{"formula": "beta-Si3N4", "case": "Sb(N), charge -3, spin 1/2, on the N site with 3 Si at a mean 1.74 Å, about C1 symmetry, nucleus: Si with 4 N at 1.71 to 1.82 Å, 2.69 Å from the atom with the most spin", "xc": "DD-PBE0 on HSE06 geometries", "remark": "this charge is never the stable one; the isotropic part lacks core polarization", "²⁹Si Fermi contact term [MHz]": -7.48, "axial component b of the ²⁹Si hyperfine tensor (A∥ = a + 2b) [MHz]": -4.44}
{"formula": "one Pd atom on free-standing pristine hexagonal bilayer SiO2", "case": "where it lands, in a periodic sheet of 84 atoms", "xc": "HSE06+rVV10 on r2SCAN+rVV10 geometries", "HOMO energy relative to the vacuum level on the atom's side [eV]": -6.27, "LUMO level, with the atom-side vacuum level as zero [eV]": -3.14}
{"formula": "InGaZnO4", "sg": "P2/m, No. 10", "case": "Al(Zn)–V(In) pair, Ga and Zn ordered in rows, charge -2, on the In site with 6 O at 2.15 to 2.21 Å, atom: Al with 4 O at 1.75 to 1.83 Å, part of the defect", "xc": "r2SCAN", "QTAIM atomic charge of Al in the ground state [e]": 2.49}
{"formula": "gas-phase ligand-exchange reaction WF6 + AlH3 → WHF5 + AlH2F", "xc": "r2SCAN-D4//ωB97X-D3(BJ)", "remark": "not checked against measurements", "TS enthalpy at 298 K relative to separated reactants (singlet pathway, step 2 of 2) [kJ/mol]": -54.8}
{"formula": "(10-14) CoCl2 surface", "case": "ligand transfer Cl* + HCOOH → HCOO* + HCl, which hands HCOO to a top Co atom (originally bonded to 5 Cl), 1.49 nm² surface cell", "xc": "rev-vdW-DF2//r2SCAN+rVV10", "remark": "not checked against measurements", "adsorption energy before reaction (negative if bound) [eV]": -0.75, "energy of reaction between the separated reactants and the separated products [eV]": 0.32, "energy of the adsorbed product state with respect to the separated reactants [eV]": 0.14, "energy change on desorption of the gaseous product [eV]": 0.18, "reaction energy from the separated reactants to the separated products, in the surface's lowest form found [eV]": 0.22}
{"formula": "ordinary Zr–O bond in the vicinity of the interface of amorphous ZrO2 on amorphous SiO2", "case": "2.1 Å into the amorphous ZrO2 from interface 1, total charge 0, reaction: Zr-O + H2O → Zr-OH + H-O", "xc": "r2SCAN", "remark": "one path at one site in one model; the bonds that change differ from those named; an end point may not be fully relaxed; may include a change elsewhere in the stack; the path dips below its end; not checked against measurements", "EFS relative to neutral site + H2O(g) [eV]": 0.67}
{"formula": "one aluminum atom incorporated on the silicon sublattice in the outermost plane of the silicon-terminated (111) face of CoSi2", "xc": "rev-vdW-DF2", "remark": "this method missed its lab check on pure metals; the thin clean slab is slightly more stable with its upper planes slid", "energy to replace one silicon atom with aluminum using the elemental solids as reservoirs [eV]": 0.21, "seg. energy (ref. like site at depth 6.1 Å, negative favors this site) [eV]": 0.12}
{"formula": "bare Si(100) slab with p(2×2) dimer buckling", "case": "C atom (bonded to H, 2 C and Co; one of 4 alike) of intact adsorbed CoCp(CO)2, surface concentration Γ = 0.85 nm⁻²", "xc": "PBEsol ΔSCF on r2SCAN+rVV10 geometries", "remark": "its lab check passed, but had no case like this; partly dissociated, with a bond stretched by over 18%; less sure, as electrons probably drifted into a level that the hole pulls down", "C 1s binding energy (referenced to the vacuum level of the adsorbate-free surface, calibrated to one measured line) [eV]": 289.63}
{"formula": "substrate-free HfO2 film 5 cation layers thick, cut parallel to the (101) plane of the tetragonal P42/nmc crystal", "case": "orientation given for a 3.6 × 3.6 × 5.2 Å bulk cell, each surface carrying 1 adsorbed NH3 per 45 Å²", "xc": "r2SCAN+rVV10", "remark": "not checked against measurements; it may have no barrier to the lower form; only metastable", "mean interplanar spacing of cation planes 1 and 2 over both film surfaces, indexed from each surface inwards [Å]": 2.913, "mean interplanar spacing of cation planes 2 and 3 over both film surfaces, indexed from each surface inwards [Å]": 2.932}
{"formula": "organosilicate glass (SiCOH) with CH3/Si = 2/3 (Si27C18O45H54 model)", "case": "reaction Si-O + HCl → Si-Cl + H-O of one molecule with one Si-O bond, for one 1.65 Å Si–O bond selected for low transition-state energy, attacked Si coordinated by 3 O and 1 C, leaving O by 2 Si, Si–O–Si angle 127°", "xc": "transition-state theory on r2SCAN+rVV10", "remark": "not checked against measurements; the glass is a bond-switching model; rough, as the saddle's unstable mode wasn't resolved; no tunnelling or back reaction", "log10 of the attempt frequency in s⁻¹ at 25 °C, including the zero-point energy factor": 11.1, "decadic logarithm of the rate coefficient in s⁻¹ for a molecule in the site neighbouring the bond at 400 °C": 4.4, "common logarithm of the rate per bond in s⁻¹ at sorption equilibrium with 1 bar of gas at 400 °C": -1.3, "log10 of the attempt frequency in s⁻¹ at 400 °C, including the zero-point energy factor": 11.7, "decadic logarithm of the rate coefficient in s⁻¹ for a molecule in the site neighbouring the bond at 900 °C": 7.7, "common logarithm of the rate per bond in s⁻¹ at sorption equilibrium with 1 bar of gas at 900 °C": 1.5}
{"formula": "defect-pyrochlore-type SrCeO3", "case": "fully relaxed", "xc": "HSE06 on r2SCAN+rVV10 geometries", "remark": "not checked against measurements; the defect-pyrochlore cell is probably only metastable; the defect-pyrochlore cell is partly reconstructed; the defect-pyrochlore cell's phonons weren't tested", "energy relative to perovskite [meV per formula unit]": 362.0}
{"formula": "In-Zn-O in the amorphous phase (In:Zn at. ratio 1:1)", "case": "O atom (neighbours Zn at 1.92 Å (which has 4 O), Zn at 2.02 Å (4 O), In at 2.13 Å (6 O), Zn at 2.45 Å (5 O); 2.28 Å from the defect) at an O vacancy (charge 0; the missing O was bonded to 1 In and 3 Zn; nearest metals In at 1.5 Å, Zn at 1.7 Å, Zn at 2.4 Å, Zn at 2.4 Å and In at 3.4 Å)", "xc": "LAK ΔSCF on r2SCAN geometries", "remark": "not checked against measurements; a learned potential made the glass", "oxygen 1s core-level binding energy minus its mean value in the film without defects [eV]": -0.50}
{"formula": "gas-phase bond fission of MoO2F yielding MoOF + O", "xc": "ωB97M-V//ωB97X-D3(BJ)", "remark": "not checked against measurements", "bond dissociation energy (BDE) at 0 K [eV]": 6.09}
{"formula": "manganese-doped tetragonal ZrO2 (space group P42/nmc) with Mn on 3.12% of its cation sites and compensating vacancies on 1.56% of its O sites", "case": "σ = 0, single SQS configuration, Zr31MnO63", "xc": "r2SCAN+rVV10", "remark": "this method missed its lab check", "mean static dielectric constant at fixed strain": 47.0, "lowest principal clamped static permittivity ε^S": 19.3, "ε2^S (static, ε1^S ≤ ε2^S ≤ ε3^S, principal values)": 60.7, "largest principal static dielectric constant at fixed strain": 61.1}
{"formula": "the reaction Rh(C2H4)(Cp)* → Rh(C2H4)* + (Cp)* on Rh(211)", "xc": "harmonic transition-state theory on RPBE//rev-vdW-DF2", "remark": "no saddle, as the path falls straight to the products", "log10 of the forward rate constant in s⁻¹ at 200 °C": 12.1, "log10 of the forward rate constant in s⁻¹ at 300 °C": 12.3, "log10 of the forward rate constant in s⁻¹ at 400 °C": 12.3, "log₁₀(k_−1/s⁻¹), reverse step, per site with θ = 1 for each reacting adsorbate, T = 300 °C": 3.6}
{"formula": "bare Cu(111)", "case": "C6H6 adsorbed, 0.88 nm² cell, gas at 10 Pa", "xc": "transition-state theory on rev-vdW-DF2//r2SCAN+rVV10", "remark": "this method missed its lab check on desorption", "log10(θ) at adsorption-desorption equilibrium for the intact molecule, 250 °C, reactions ignored": -6.2}
{"formula": "Ag", "sg": "Fm-3m", "case": "W on Ag's site at the top of the slip by 1/6[11-2] on (111)", "xc": "r2SCAN", "Bader charge on W at the site closest to the fault plane [e]": 0.58, "nearest-neighbour distance of W at the site closest to the fault plane [Å]": 2.828, "Bader charge of W far from the fault [e]": 0.59, "dNN(W) far from the fault [Å]": 2.889, "relaxation volume far from the fault [Å3]": -0.6}
{"formula": "gaseous InBr2I⁻", "case": "doublet, anion of: dibromoiodoindium", "xc": "ωB97X-D3(BJ)", "ZPE [eV]": 0.048}
{"formula": "gas-phase dissociative electron attachment e⁻ + InCl2(NEt2) → InCl(NEt2) + Cl⁻", "xc": "r2SCAN-D4//ωB97X-D3(BJ)", "remark": "not checked against measurements", "0 K thermochemical limit for the reaction [eV]": -0.01}
{"formula": "dried amorphous SiO2, with strained, exposed Si and 1.4 free OH per nm²", "case": "Cl atom (bonded to Si of the surface) of reacted BCl3 (split into BCl2 (on O) and Cl (on Si)), coverage 0.69 per nm²", "xc": "HSE06 ΔSCF on r2SCAN+rVV10 geometries", "remark": "not checked against measurements; one small patch, and a learned potential made the glass; the surface is metastable, as it has a lower form; other products may be lower", "Cl 2p3/2 core-level shift (CLS) from the line of Cl bound to B in gas-phase BCl3 [eV]": -0.86}
{"formula": "a single W adatom on one layer of pseudomorphic Mo on Ru(0001)", "xc": "r2SCAN+rVV10", "remark": "the added element's arrangement is assumed", "d_min(adatom–Mo) at the lowest-energy adsorption site [Å]": 2.44, "perpendicular height over the clean surface's highest atom, in the most favorable site [Å]": 1.82, "Bader charge in the most favourable adsorption site [e]": -0.10, "abs(ms) of the adatom from Hirshfeld partitioning, lowest-energy adsorption site [Bohr magnetons]": 0.00}
{"formula": "reaction Ru(EtCp)2(g) + 1/2 [Al(N(CH3)2)3]2(g) → RuAl(s) + 47/20 cyclo[C(CHCH3)CHCHCHCH](g) + 11/20 CH3NCH2(g) + 49/20 HCN(g) + 6 H2(g)", "xc": "rev-vdW-DF2", "remark": "this method missed its lab check, putting depositions too far uphill", "reaction energy from total electronic energies [eV]": 9.62, "reaction free energy ΔG(T = 200 °C, pi = 1 bar for each gas) [eV]": 1.07, "reaction free energy ΔG(T = 300 °C, pi = 1 bar for each gas) [eV]": -0.38, "reaction free energy ΔG(T = 400 °C, pi = 1 bar for each gas) [eV]": -1.84}
{"formula": "Mo(110) slab with a p(2×1) array of O adatoms in threefold-coordinated hollows (½ monolayer)", "case": "surface Mo atom (bonded to 2 O and 10 Mo, and to Cl of the adsorbate; 1.1 Å below the adsorbate-free surface's top heavy atom) beside reacted SiH2Cl2 (split into ClH2Si (on O) and Cl (on Mo)), surface concentration Γ = 0.89 nm⁻²", "xc": "PBEsol ΔSCF on r2SCAN+rVV10 geometries", "remark": "its lab check passed, but had no case like this; other products may be lower", "EB(Mo 3d5/2) (EF = 0, calibrated to one experimental line) [eV]": 228.27, "ΔBE(Mo 3d5/2) vs. the substrate peak [eV]": 0.38}
{"formula": "(10-14) MgCl2 surface", "case": "reaction Mg(OCH3)* + Cl* → Mg vacancy + MgCl(OCH3)(g) at a top Mg atom (originally bonded to 5 Cl), 1.56 nm² surface cell", "xc": "ωB97M-V//r2SCAN+rVV10", "remark": "not checked against measurements", "energy to desorb the etch product [eV]": 4.02}